amorphous SiCN:H dielectric whose H atomic fraction is 39% (represented by Si<sub>36</sub>N<sub>22</sub>C<sub>28</sub>H<sub>54</sub>), reaction Si-CH3 + H2 → Si-H + CH4 of one molecule with one Si-CH3 bond, pre-reaction complex at one 1.87 Å Si–C bond chosen for a low-energy transition state, attacked Si bonded to 2 N and 2 C, leaving C bonded to 3 H and 1 Si at 109°, 110° and 114° to that bond
functional: r²SCAN+rVV10
remark: the glass is a bond-switching model
internuclear distance r between the attacked silicon and the leaving carbon: 1.87 Å
separation between the Si under attack and the incoming molecule's attacking H: 3.19 Å
H–H separation between the attacking and transferring atoms of the molecule: 0.75 Å
r(leaving C···transferred H): 3.36 Å

organosilicate glass (SiCOH) with CH3/Si = 2/3 (Si<sub>27</sub>C<sub>18</sub>O<sub>45</sub>H<sub>54</sub> model), reaction Si-CH3 + CH3OH → Si-OCH3 + CH4 of one molecule with one Si-CH3 bond, molecule in place ahead of cleavage of one typical 1.85 Å bond, between the attacked Si center with 3 O and 1 C ligands and a leaving C connected to 3 H and 1 Si at 111, 111 and 111 degrees to that bond
functional: r²SCAN+rVV10
remark: the glass is a bond-switching model
internuclear distance r between the attacked silicon and the leaving carbon: 1.84 Å
separation between the Si under attack and the incoming molecule's O: 4.25 Å
internuclear distance r from the transferred H to the O of the attacking molecule: 0.97 Å
r(leaving C···transferred H): 3.81 Å